Computed values

1. a-InGaZnO<sub>4</sub> (cooling rate 270 K/ps), O atom (bonded to 2 Ga and 1 Zn; 3.17 Å from the defect) at interstitial H (charge -1; as H on metal; nearest metals Ga at 1.7 Å, Ga at 1.8 Å, Ga at 2.5 Å, In at 2.8 Å and Ga at 3.2 Å): HSE06 on r2SCAN geometries (remark: such values missed their lab check; a learned potential made the glass; usually not the lowest form at this charge; includes a lasting rearrangement of the glass; the sign means little, as η is near 1) ¹⁷O C_Q -4.58 MHz